Within r2SCAN+rVV10, HfAg₂K₂Te₄ [C222] is found to have an electrons per atom (filled shells, K 3p) of 6.0, a band centre from the valence band top (filled shells, K 3p) of -14.47 eV, an electrons per atom (filled shells, Ag 4d) of 9.9, a band centre from the valence band top (filled shells, Ag 4d) of -4.20 eV, an electrons per atom (filled shells, Hf 5d) of 3.0 and a band centre from the valence band top (filled shells, Hf 5d) of -2.34 eV. LaGdO2 [R-3m] was studied in DFT (r2SCAN), where its electrons per atom (filled shells, La 5d) equals 2.0, its band centre from the Fermi level (filled shells, La 5d) equals -2.36 eV, its electrons per atom (filled shells, La 4f) equals 0.2, its band centre from the Fermi level (filled shells, La 4f) equals -2.53 eV, its electrons per atom (filled shells, Gd 5d) equals 1.4 and its band centre from the Fermi level (filled shells, Gd 5d) equals -5.11 eV. Within r2SCAN+rVV10, CrTi3Te8 [R-3m] is found to have an electrons per atom (filled shells, Te 5p) of 4.4 and a band centre from the Fermi level (filled shells, Te 5p) of -2.57 eV. Ga₂Pt₂La [P4/nmm] was studied in DFT (r2SCAN), where its electrons per atom (filled shells, Ga 4s) equals 1.2, its band centre from the Fermi level (filled shells, Ga 4s) equals -6.80 eV, its electrons per atom (filled shells, Ga 4p) equals 2.1 and its band centre from the Fermi level (filled shells, Ga 4p) equals -3.25 eV. wurtzite GaAs [P63mc] was studied in DFT (r2SCAN), where its electrons per atom (filled shells, Ga 4s) equals 1.1, its band centre from the valence band top (filled shells, Ga 4s) equals -7.09 eV, its electrons per atom (filled shells, Ga 4p) equals 1.8, its electrons per atom (filled shells, As 4s) equals 1.4, its band centre from the valence band top (filled shells, As 4s) equals -11.12 eV and its electrons per atom (filled shells, As 4p) equals 3.6. Zr4Ga3Ge [Pmm2] was studied in DFT (r2SCAN), where its electrons per atom (filled shells, Ge 4s) equals 1.3, its band centre from the Fermi level (filled shells, Ge 4s) equals -9.13 eV, its electrons per atom (filled shells, Ge 4p) equals 3.0 and its band centre from the Fermi level (filled shells, Ge 4p) equals -3.14 eV. C₂H₄N₆O [Pnn2] was studied in r2SCAN+rVV10, where its electrons per atom (filled shells, N 2p) equals 3.3 and its band centre from the valence band top (filled shells, N 2p) equals -4.96 eV. NbVIr2Sn2 [Pm] was studied in DFT (r2SCAN), where its electrons per atom (filled shells, Nb 4d) equals 4.1, its band centre from the valence band top (filled shells, Nb 4d) equals -2.25 eV, its electrons per atom (filled shells, V 3d) equals 3.8, its band centre from the valence band top (filled shells, V 3d) equals -1.43 eV, its electrons per atom (filled shells, Ir 5d) equals 8.0 and its band centre from the valence band top (filled shells, Ir 5d) equals -3.04 eV. Within DFT (r2SCAN), Pa₂AlMnO₈ [C2/m] is found to have an electrons per atom (filled shells, Pa 5f) of 1.5, a band centre from the valence band top (filled shells, Pa 5f) of -2.04 eV, an electrons per atom (filled shells, O 2p) of 4.7 and a band centre from the valence band top (filled shells, O 2p) of -2.56 eV. Ga₃Ni₄Ti₂ [C2/m] was studied in DFT (r2SCAN), where its electrons per atom (filled shells, Ga 4p) equals 2.6 and its band centre from the Fermi level (filled shells, Ga 4p) equals -3.74 eV. Within DFT (r2SCAN), Zn₂La₂Ge [C2/m] is found to have an electrons per atom (filled shells, La 5d) of 2.4, a band centre from the Fermi level (filled shells, La 5d) of -1.61 eV, an electrons per atom (filled shells, La 4f) of 0.1, a band centre from the Fermi level (filled shells, La 4f) of -1.31 eV, an electrons per atom (filled shells, Zn 3d) of 9.9 and a band centre from the Fermi level (filled shells, Zn 3d) of -7.25 eV. Within r2SCAN+rVV10, RaCs₂I₄ [C2/m] is found to have an electrons per atom (filled shells, Cs 5p) of 6.0, a band centre from the valence band top (filled shells, Cs 5p) of -7.42 eV, an electrons per atom (filled shells, I 5p) of 5.8 and a band centre from the valence band top (filled shells, I 5p) of -0.94 eV. ZrBiSbO₆ [P3̄1c] was studied in DFT (r2SCAN), where its electrons per atom (filled shells, Sb 5s) equals 0.7, its band centre from the valence band top (filled shells, Sb 5s) equals -8.24 eV, its electrons per atom (filled shells, Sb 5p) equals 1.0, its band centre from the valence band top (filled shells, Sb 5p) equals -5.14 eV, its electrons per atom (filled shells, O 2p) equals 5.0 and its band centre from the valence band top (filled shells, O 2p) equals -2.93 eV. SnNa₆Cl₈ [Fm3̄m] was studied in r2SCAN+rVV10, where its electrons per atom (filled shells, Sn 5s) equals 1.9, its band centre from the valence band top (filled shells, Sn 5s) equals -4.56 eV, its electrons per atom (filled shells, Sn 5p) equals 1.4, its electrons per atom (filled shells, Cl 3p) equals 5.7 and its band centre from the valence band top (filled shells, Cl 3p) equals -2.80 eV. C₄H₈Li₂O₈ [P1̄] was studied in r2SCAN+rVV10, where its electrons per atom (filled shells, H 1s) equals 0.5, its band centre from the valence band top (filled shells, H 1s) equals -6.25 eV, its electrons per atom (filled shells, C 2p) equals 2.2, its band centre from the valence band top (filled shells, C 2p) equals -5.50 eV, its electrons per atom (filled shells, O 2p) equals 4.8 and its band centre from the valence band top (filled shells, O 2p) equals -3.30 eV. Rb3Dy3US8 [R-3m] was studied in r2SCAN+rVV10, where its electrons per atom (filled shells, Rb 4p) equals 6.0, its band centre from the valence band top (filled shells, Rb 4p) equals -11.42 eV, its electrons per atom (filled shells, Dy 5d) equals 1.8, its electrons per atom (filled shells, U 6d) equals 2.4, its electrons per atom (filled shells, U 5f) equals 2.8 and its band centre from the valence band top (filled shells, U 5f) equals -0.88 eV. NpPtBaO₆ [P312] was studied in DFT (r2SCAN), where its electrons per atom (filled shells, Np 5f) equals 3.6, its band centre from the valence band top (filled shells, Np 5f) equals -1.66 eV, its electrons per atom (filled shells, O 2p) equals 4.7 and its band centre from the valence band top (filled shells, O 2p) equals -3.04 eV. Within r2SCAN+rVV10, Cu2C3N3H5I2 [P-1] is found to have an electrons per atom (filled shells, H 1s) of 0.6, a band centre from the valence band top (filled shells, H 1s) of -7.59 eV, an electrons per atom (filled shells, I 5p) of 5.5 and a band centre from the valence band top (filled shells, I 5p) of -2.87 eV. Within DFT (r2SCAN), AlGa₂Pd₄Mg [R3̄m] is found to have an electrons per atom (filled shells, Pd 4d) of 9.4, a band centre from the Fermi level (filled shells, Pd 4d) of -3.73 eV, an electrons per atom (filled shells, Ga 4s) of 1.1, a band centre from the Fermi level (filled shells, Ga 4s) of -7.49 eV, an electrons per atom (filled shells, Ga 4p) of 2.4 and a band centre from the Fermi level (filled shells, Ga 4p) of -3.80 eV. Al₂Au₅La [Immm] was studied in DFT (r2SCAN), where its electrons per atom (filled shells, Al 3p) equals 2.4 and its band centre from the Fermi level (filled shells, Al 3p) equals -3.60 eV. InCuNiNb [F4̄3m] was studied in DFT (r2SCAN), where its electrons per atom (filled shells, In 5s) equals 1.1, its band centre from the Fermi level (filled shells, In 5s) equals -7.43 eV, its electrons per atom (filled shells, In 5p) equals 2.7 and its band centre from the Fermi level (filled shells, In 5p) equals -3.83 eV. SnTiS₄ [P2/m] was studied in r2SCAN+rVV10, where its electrons per atom (filled shells, Ti 3d) equals 2.5, its band centre from the Fermi level (filled shells, Ti 3d) equals -2.81 eV, its electrons per atom (filled shells, Sn 5s) equals 1.1, its band centre from the Fermi level (filled shells, Sn 5s) equals -8.29 eV, its electrons per atom (filled shells, Sn 5p) equals 2.0 and its electrons per atom (filled shells, S 3p) equals 4.6. YPdPt2Si2 [P-3m1] was studied in DFT (r2SCAN), where its electrons per atom (filled shells, Y 4d) equals 2.0, its band centre from the Fermi level (filled shells, Y 4d) equals -3.01 eV, its electrons per atom (filled shells, Pd 4d) equals 9.3, its band centre from the Fermi level (filled shells, Pd 4d) equals -3.92 eV, its electrons per atom (filled shells, Pt 5d) equals 8.9 and its band centre from the Fermi level (filled shells, Pt 5d) equals -4.59 eV. Within DFT (r2SCAN), Lu₅Gd₃O₁₂ [P1] is found to have an electrons per atom (filled shells, Lu 4f) of 14, a band centre from the valence band top (filled shells, Lu 4f) of -1.69 eV, an electrons per atom (filled shells, O 2p) of 4.9 and a band centre from the valence band top (filled shells, O 2p) of -1.94 eV.